Crystal; Space group; Case; Functional; Remark; Result
monoclinic HfO₂; -; boron interstitial defect (Bᵢ), charge 0, spin 1/2, about C1 symmetry, nucleus: O with 1 B at 1.48 Å and 3 Hf at 2.10 to 2.21 Å, 1.48 Å from the atom with the most spin; HSE06 hybrid DFT; this charge is never the stable one; "¹⁷O isotropic hyperfine coupling constant -10.8 MHz; anisotropic part b of the ¹⁷O hyperfine interaction (A∥ = a_iso + 2b) -6.61 MHz; electric quadrupole interaction constant eQV_zz/h of O-17 -3.02 MHz; EFG asymmetry parameter η 0.21; local spin population from Voronoi analysis 0.052 electrons; atomic s spin population ρ_s (PAW sphere) 0.001 electrons"
hybrid organosilica glass (SiCOH) with CH₂ substituted for one in four bridging oxygens (simulation cell Si₃₂C₁₆O₄₈H₃₂); -; reaction Si-O + H2 → Si-H + H-O of one molecule with one Si-O bond, scissile bond of 1.62 Å chosen to give a low-energy product, attacked Si center 4-fold coordinated by O, departing O 2-fold by Si with a bond angle of 162°; rev-vdW-DF2 on r2SCAN+rVV10 geometries; "the same calculation in r2SCAN+rVV10 missed its lab check on reaction energies; the glass is a bond-switching model"; product-state energy with the free molecule plus empty glass as the zero of energy (negative = more stable) 0.74 eV
alpha-Al₂O₃; -; interstitial germanium (Geᵢ) diffusion, path: the lowest for long-range travel within one plane, charge 0; r2SCAN meta-GGA; not checked against measurements; "E_m 2.02 eV; migration volume ΔV_m = ∂E_m/∂P 5.8 Å^3; rate of change of the diffusion barrier with equibiaxial tensile strain in the (001) plane -175 meV/%; (∂E_m/∂ε)_min over orientations, uniaxial stress along [100], tension positive -167 meV/%; upper limit over orientations of the slope of hopping barrier versus tensile strain, uniaxial loading along [100] 80 meV/%"
reaction GaH(PH₃)(g) → Ga(PH₃)(g) + H(g); -; -; r2SCAN-D4//ωB97X-D3(BJ); not checked against measurements; BDE(0 K) 2.68 eV
hydroxylated m-ZrO₂(1̄11) slab carrying 4.5 bridging OH per nm²; -; "reaction [C4H10O3P]H* + Hf(NMe2)4 → [C4H10O3P]Hf(NMe2)3* + HNMe2 (Hf(NMe2)4 = tetrakis(dimethylamido)hafnium) at a full inhibitor layer of butylphosphonic acid (bound by BuPO3H2 + OH* → PC4H10O3* + H2O; 4.5 per nm²), cell footprint 1.33 nm²"; r2SCAN+rVV10; "an unconfirmed saddle; the reference layer relaxed to a lower form"; "reacting H-N distance at the transition state 1.06 Å; reacting Hf-O distance at the transition state 3.19 Å; reacting O-H distance at the transition state 1.61 Å; reacting Hf-N distance at the transition state 2.25 Å"
Ca-Ag compound CaAg; Cmcm, no. 63; -; HSE06 hybrid DFT; not checked against measurements; "ballistic conductance per unit area across the (111) plane 0.572 ×10¹⁵ S/m²; ballistic conductance per area, mean over all planes 0.550 ×10¹⁵ S/m²"
Cu-Al compound Cu₃Al; Pmmn, no. 59; native copper interstitial (Cuᵢ), cell chosen so that a < b; PBEsol + transition-state theory with r2SCAN vibrations; "the same calculation in r2SCAN missed its lab check on diffusion in compounds; the barrier is too low for transition-state theory"; log10 of the defect diffusion coefficient along the b axis in cm²/s at 300 °C -2.3
neutral Ru atom interacting with a neutral Re atom in vacuum; -; CM-frame energies, classical scattering off the repulsive wall of the lowest electronic state found; scalar-relativistic PBE0; not checked against measurements; "transport cross section at 100 eV 4.72 Å²; transport cross section at 300 eV 3.25 Å²; transport cross section at 1000 eV 1.95 Å²; transport cross section at 3000 eV 1.10 Å²"
adsorbed SiH₃OC(CH₃)(CHC(CH₃)(O)) on IrSi(011) (Si termination, lattice parameters b < a < c); -; -; optB88-vdW//rev-vdW-DF2; "the same calculation in rev-vdW-DF2 missed its lab check; a lower, chelated state may have been missed"; "adsorbate binding energy (negative = attractive) -1.78 eV; formation energy ΔE_f with respect to gaseous CH₄, H₂O, SiH₄ and H₂ 3.22 eV"
gallium nitride (GaN); P6₃mc, no. 186; 1/3[11̄00](0001) slip, glide set, 3% compressive strain normal to the slip plane, including the work done against the constant normal stress; LDA on r2SCAN geometries; not checked against measurements; "unstable stacking fault energy γ_usf with relaxation only normal to the slip plane 2192 mJ/m²; GSFE at full slip (normal relaxation only) 49.4 mJ/m²"
TiN(001)/m-HfO₂(010)/TiN(001) stack with 7.5 extra O atoms per nm²; -; "O atom (bonded to 1 Ti at 1.93 Å and 2 Hf at 2.04 to 2.08 Å; 2.1 Å into the monoclinic HfO2(010) from the electrode's outer plane) in a stack"; r2SCAN meta-GGA; one small model of the interface; "ground-state net Bader charge on the oxygen atom -1.25 e; number of electrons gained by the core-ionized atom in bands within ~1 eV of E_F -0.01"
Sn on the Ru site at the Σ3 (112)[11̄0] symmetric tilt grain boundary of CsCl-type RuAl; -; 2.29 solute atoms/nm²; r2SCAN meta-GGA; -; "shortest Sn-Ru contact 2.62 Å; shortest Sn-Al contact 2.72 Å; q_Bader(Sn solute) -0.30 e; extra boundary-normal displacement of the grains compared with the clean boundary (positive = expansion) 0.09 Å"